LiLaRhSi₂ (F222) was studied in HSE03, where its volume per atom equals 17.6 Å^3/atom.